DFT results

We ran r2SCAN on NaMgBi in P-62m, #189 and found that its energy of formation is -0.46 eV per atom.
We ran r2SCAN on CeUSb2 in Fd-3m, #227 and found that its energy of formation is -1.06 eV per atom.
When MgZn(CN2)2 in I212121, #24 is calculated with r2SCAN, the energy of formation is -0.40 eV per atom.
When Ga2Si2O7 in Fdd2, #43 is calculated with r2SCAN, the energy of formation is -2.53 eV per atom.
We ran PBEsol on Ni6Sn2C in Fm-3m, #225 and found that its energy of formation is -0.17 eV per atom.
When Ba2Al5As5 in P3m1, #156 is calculated with r2SCAN, the energy of formation is -0.75 eV per atom.
When Ti30W7N39 in P-31m, #162 is calculated with r2SCAN, the energy of formation is -1.61 eV per atom.
When Rb3Sc2AlF12 in P-1, #2 (NSP calculation) is calculated with r2SCAN, the energy of formation is -3.81 eV per atom.
We ran r2SCAN on NbMoO4 in P-1 and found that its energy of formation is -2.46 eV per atom.
When Li4CdSi2Te3Se4 in C2 is calculated with r²SCAN+rVV10, the energy of formation is -0.82 eV per atom.
We ran r2SCAN on Y4NiTe3 in P2/c and found that its energy of formation is -1.26 eV per atom.
We ran r²SCAN+rVV10 on Cu12Cd6Sn5MoTe17Se6Br in P1, #1 and found that its energy of formation is -0.25 eV per atom.
We ran r²SCAN+rVV10 on Nd11As11Se10 in C2/m, #12 and found that its energy of formation is -1.70 eV per atom.
When RbRh2HgSn5 in I4/mcm, #140 is calculated with r2SCAN, the energy of formation is -0.27 eV per atom.
We ran r2SCAN on LiNi15Th16N32 in I4/m, #87 and found that its energy of formation is -1.08 eV per atom.
We ran r²SCAN+rVV10 on cubic Ca2Sn and found that its energy of formation is -0.76 eV per atom.
When BaEr3Co7Si7 in P4/nmm, #129 is calculated with r2SCAN, the energy of formation is -0.71 eV per atom.
We ran r2SCAN on TlCO3 in Cmcm, #63 and found that its energy of formation is -1.09 eV per atom.
When ZrNi8Zn5Ga2Al2 in Amm2, #38 is calculated with r2SCAN, the energy of formation is -0.39 eV per atom.
We ran r²SCAN+U on Mg3Ge2Nb2O12 in P-1 and found that its energy of formation is -2.63 eV per atom.
We ran r²SCAN+rVV10 on RbYO2 in R-3m, #166 and found that its energy of formation is -3.02 eV per atom.
When Hf18Si19 in Pmmn, #59 is calculated with r2SCAN, the energy of formation is -0.83 eV per atom.
When Li3CuHgZnSnSiS8 in P1 is calculated with r2SCAN, the energy of formation is -0.89 eV per atom.
We ran r2SCAN on icosahedral boron arsenide (B6As) and found that its energy of formation is -0.21 eV per atom.
When CrTiO4 in Cmmm is calculated with r2SCAN, the energy of formation is -2.70 eV per atom.
When Tl4Nb4O13 in F-43m, #216 is calculated with r2SCAN, the energy of formation is -2.20 eV per atom.
When FeCuAl2 in Fm-3m, #225 is calculated with r2SCAN, the energy of formation is -0.23 eV per atom.
When CuTiO3 in Imm2, #44 is calculated with r²SCAN+U, the energy of formation is -2.22 eV per atom.
We ran r2SCAN on Mg4Rh7As6 in Im-3m and found that its energy of formation is -0.71 eV per atom.
When CsThIr4Ge4 in P4/mmm, #123 is calculated with r2SCAN, the energy of formation is -0.53 eV per atom.
We ran HSEsol on Cu3Mg8SbO12 in P-31m and found that its energy of formation is -2.22 eV per atom.
When AgBeAuO4 in P4/nmm, #129 is calculated with r²SCAN+rVV10, the energy of formation is -0.94 eV per atom.